{"formula": "bare TiN(100) surface", "case": "bis(ethylcyclopentadienyl)ruthenium adsorbed on a full inhibitor layer of acetone (bound by acetone → C3H5O* + ½ H2; 3.4 per nm²), 1.78 nm² surface unit cell", "xc": "optB88-vdW//r²SCAN+rVV10", "remark": "not checked against measurements", "molecular E_ads, negative for exothermic adsorption [eV]": -0.88}